Computed values

| Formula | Space group | Functional | Remark | Mixing energy relative to BePo and MgPo in the F-43m structure [meV/atom] |
|---|---|---|---|---|
| tetragonal Be1 Mg1 Po2 | P-4m2 | PET-MAD-S 1.6 (machine-learned potential) | doubtful: the cell and its end members may not have kept one structure | 57.88 |